r²SCAN+rVV10 on r²SCAN geometries predicts that interstitial Co in amorphous Si₃N₄ (Fermi energy at midgap) (remark: not checked against measurements; a learned potential made the glass; the guest binds to a flaw of the glass in some cells) has a most stable charge state of 0.00 e.
HSE06 gives an O vacancy near the interface of SiO₂ on both polar faces of 4H-SiC (1.7 Å deep in a-SiO₂ on C-face 4H-SiC (000-1), interface 2, 2 Si neighbours) (remark: one site in one model; this method missed its lab check) an effective correlation energy U (charge +1) of -0.02 eV, an effective correlation energy U (charge 0) of 1.68 eV and an effective correlation energy U (charge -1) of 0.92 eV.
ωB97M-V//ωB97X-D3(BJ) predicts that the gas-phase dissociative ionization e⁻ + BCl3(PMe3) → BCl2(PMe3) + Cl⁺ + 2 e⁻ (remark: not checked against measurements) has a thermochemical threshold energy at 0 K of 17.72 eV.
rev-vdW-DF2 gives O-precovered Mo(110) (8.0 O per nm²) with adsorbed MoF₄ (periodic surface cell of 1.12 square nanometres) (remark: the layer rearranges into a higher form than its reference, and a lower one may exist) a net Bader charge on the adsorbate of -1.26 e, a work function change on adsorption of 0.26 eV and a highest harmonic wavenumber of the adsorbate of 538 cm-1.